Calculated properties

Heusler TaRu2Al [Fm-3m, #225], pressure: 15 GPa; PBE; volume 14.0 Å³ per atom